DFT results

the reaction Ru(cymene)(chd)* + O* → Ru(cyclo[C(CH(CH3)2)CHCHC(CH2)CHCH])(chd)* + OH* on Ru(0001) precovered with 5.0 O per nm², 1.59 nm² cell, chd: 1,3-cyclohexadiene, cymene: p-cymene by RPBE//rev-vdW-DF2 => activation energy relative to the separately adsorbed reactants 2.28 eV
the reaction hfac* + CH3OH* → Hhfac* + CH3O* on Ir(100), Hhfac: hexafluoroacetylacetone (enol), hfac: hexafluoroacetylacetonate by r2SCAN+rVV10//rev-vdW-DF2 (remark: the same calculation in rev-vdW-DF2 missed its lab check) => activation energy relative to the separately adsorbed reactants 0.39 eV
AlCl_ads + H_ads → Al_ads + HCl_ads on the (100) surface of rhodium by optB88-vdW//rev-vdW-DF2 (remark: the same calculation in rev-vdW-DF2 missed its lab check; freeing the products takes more than this barrier; only an estimate, as no saddle converged; a reactant or product has no intact minimum) => activation energy relative to the separately adsorbed reactants 1.83 eV
the reaction H2* + Cl* → HCl* + H* on Mo(321) precovered with 7.2 Cl per nm², 1.11 nm² cell by optB88-vdW//rev-vdW-DF2 (remark: the same calculation in rev-vdW-DF2 missed its lab check on clean surfaces' barriers; the barrier may be too high, as the path starts above the reactants' lowest state) => activation energy relative to the separately adsorbed reactants 1.65 eV, reverse activation energy relative to the separately adsorbed products 0.59 eV